## H_i defect in amorphous In-W-Zn oxide, cation ratio In:W:Zn = 3:1:2, -1 charge, hydroxyl H on an O linked to Zn at 2.15 Å and In at 2.25, 2.27 Å, next O at 1.93 Å from H
DFT (r2SCAN) results
remark: a learned potential made the glass; this method's wavenumbers just missed their lab check
harmonic O-H stretching frequency: 3539 cm-1
oxygen–hydrogen bond length: 0.975 angstrom
Bader charge of H: 0.58 e